Computed values

- AlNb5Ta2 (I4/mmm, tetragonal): r2SCAN meta-GGA imaginary part of the interband dielectric function at 3 eV 15, imaginary part of the interband dielectric function at 5 eV 16
- GaBiSbO6 (P-31c, trigonal): r2SCAN meta-GGA K0 160 GPa
- Na2BiAtO6 (P21/c): r2SCAN meta-GGA electron effective mass m* parallel to the reciprocal axis a* 0.31 m_0, electron effective mass along [010] 0.50 m_0, electron mass parallel to the c-axis 0.76 m_0
- GaNaSeS (I212121, orthorhombic): r2SCAN+rVV10 n(Ga 4s) per atom summed over filled states 1.0, occupied Ga 4s band center relative to the valence band maximum -7.14 eV, n(Ga 4p) per atom summed over filled states 1.7, n(Se 4p) per atom summed over filled states 4.7, occupied Se 4p band center relative to the valence band maximum -1.68 eV, n(S 3p) per atom summed over filled states 4.8
- SnMnLaSrO6 (P1, triclinic): r2SCAN+U CBM effective mass 1.40 m_0
- CrTiAs2 (P-3m1, trigonal): r2SCAN meta-GGA plasma frequency 1.80 eV, r.m.s. Fermi speed 2.45 ×10⁵ m/s, ρ0λ product 40.5 ×10⁻¹⁶ Ω m², smallest principal plasma frequency 1.75 eV, highest plasma frequency ωp in any direction 1.89 eV, product of resistivity and electron mean free path along the most favourable axis 35.0 ×10⁻¹⁶ Ω m²
- Rb2UTaS6 (R-3m): r2SCAN+rVV10 shifted to the HSE06 gap calculated absorption edge offset above Eg 0.20 eV, direct absorption onset at α = 10 μm⁻¹ 1.06 eV, α at 589 nm (direct transitions only) 14 per μm, photovoltaic efficiency limit of a 0.5 μm film from direct optical transitions 21.6 %
- SnPt2Ti2Si (Pm, monoclinic): r2SCAN meta-GGA average Bader volume of Ti 10.5 Å³, average Bader volume of Pt 25.7 Å³, average Bader volume of Sn 21.2 Å³, average Bader volume of Si 16.1 Å³
- Pt4MoV (Pmmm, orthorhombic): r2SCAN meta-GGA average Bader volume of V 9.5 Å³, average Bader volume of Mo 12.4 Å³, average Bader volume of Pt 16.8 Å³
- AgBi3O2(PO4)2 (P1): r2SCAN meta-GGA ratio of bulk modulus to shear modulus 2.21, longitudinal acoustic velocity 3.70 km/s, speed of sound (transverse waves) 1.96 km/s, mean sound velocity vm 2.19 km/s, characteristic Debye temperature Θ 270 K, minimum lattice contribution to the thermal conductivity 0.73 W/(m·K)
- BaAgIn2Ga (I4mm): r2SCAN meta-GGA ⟨q_Bader⟩(Ba) 1.25 e, ⟨q_Bader⟩(Ag) -0.66 e, ⟨q_Bader⟩(In) -0.06 e, ⟨q_Bader⟩(Ga) -0.47 e
- CsTlCuCl6 (C2): r2SCAN+U+rVV10 n(Cs 5p) per atom summed over filled states 6.0, occupied Cs 5p band center relative to the valence band maximum -6.21 eV, n(Tl 6s) per atom summed over filled states 1.0, occupied Tl 6s band center relative to the valence band maximum -5.95 eV, n(Tl 6p) per atom summed over filled states 1.3, n(Cu 3d) per atom summed over filled states 9.3
- GaTcTi2 (P4/mmm, tetragonal): r2SCAN meta-GGA n(Ga 4p) per atom summed over filled states 2.6, DOS-weighted average of E − EF over occupied Ga 4p states -3.04 eV
- PdRu2Ta (P4/mmm, tetragonal): r2SCAN meta-GGA plasma frequency 6.06 eV, r.m.s. Fermi speed 5.49 ×10⁵ m/s, ρ0λ product 8.08 ×10⁻¹⁶ Ω m², smallest principal plasma frequency 5.55 eV, highest plasma frequency ωp in any direction 6.30 eV, product of resistivity and electron mean free path along the most favourable axis 7.47 ×10⁻¹⁶ Ω m²
- Zr2TiZnC (P4/mmm): r2SCAN meta-GGA ⟨q_Bader⟩(Zr) 1.39 e, ⟨q_Bader⟩(Ti) 1.18 e, ⟨q_Bader⟩(Zn) -1.54 e, ⟨q_Bader⟩(C) -2.43 e
- Pd6Sc5Ca (Cmmm, orthorhombic): r2SCAN meta-GGA elastic stiffness C44 33.3 GPa, elastic stiffness C55 41.0 GPa, elastic stiffness C66 32.9 GPa